Formula  Space group  System  Method  Result
Li₂ZnAl₂(CN₂)₅  C222, No. 21  gap: own, wavelength: 266, thickness: 500  r²SCAN with independent particles and B3LYP's gap, at long wavelengths  long-wavelength refractive index (IPA) 1.73; Δn(ω→0) in the IPA 0.560
nickel(IV) oxide (NiO₂)  Fd3̄m, No. 227  -  r²SCAN+U  total magnetic moment per atom 0.00 μ_B/atom
ordered Mg₀.₅Cd₀.₅Se₂  P2₁/c, No. 14  temperature: 600, bands: hse06, carriers: holes, doping: 19  strained cells' stresses (r²SCAN+rVV10)  longitudinal elastic constant c_l (input to AMSET) 97 GPa
Ti₄PdB₆  P6̄m2, No. 187  -  r2SCAN  shear modulus G 127 GPa; E-modulus 320 GPa